Computed values

We ran harmonic transition-state theory on RPBE//rev-vdW-DF2 on the decomposition step of surface-bound cyclic C(CHCH)CHCHCHCH to cyclic C(CHC)CHCHCHCH plus adsorbed H on Ru(0001) and found that its log10 of the forward rate coefficient in s⁻¹ at 200 °C is 10.2, its log10 of the forward rate coefficient in s⁻¹ at 300 °C is 10.8, its log10 of the forward rate coefficient in s⁻¹ at 400 °C is 11.2 and its log10 of the reverse rate coefficient in s⁻¹ per surface site at 300 °C, for unit coverages of the reacting species is 8.0.
When the CH3CH* + O* → CH2CH* + OH* step on the (111) surface of Mo is calculated with harmonic transition-state theory on r²SCAN+rVV10//rev-vdW-DF2 (remark: the same calculation in rev-vdW-DF2 missed its lab check on barriers), the lg(kf/s⁻¹) at 200 °C, site-normalised, unit coverages is 3.2, the lg(kf/s⁻¹) at 300 °C, site-normalised, unit coverages is 4.7, the lg(kf/s⁻¹) at 400 °C, site-normalised, unit coverages is 5.8 and the log10 of the reverse rate coefficient in s⁻¹ per surface site at 300 °C, for unit coverages of the reacting species is 6.1.